First-principles data

Formula	System	Method	Remark	seg. energy vs. mid-slab position (negative = favourable) [eV per Si]
free-standing (111) slab of polar orthorhombic (Pca21) Hf0.5Zr0.5O2 with 6 cation layers	polar axis c, Hf and Zr in alternate planes, 1×2 cell, with 2 × (OH⁻ added on the positive face and H⁺ added on the negative face), doped with 1 Si for Hf per 91 Å² cell, dopants in the outermost cation layer at the polarization's negative face	LDA on r²SCAN+rVV10 geometries	the same calculation in r2SCAN+rVV10 missed its lab check	-1.265
isolated slab with 6 metal-atom layers built from bulk P21/c HfO2 in the (111) orientation	unpassivated, 1 Si on Hf sites per 49 Å² surface cell, dopants in the top cation layer	PBEsol on r²SCAN+rVV10 geometries	the same calculation in r2SCAN+rVV10 missed its lab check	-1.553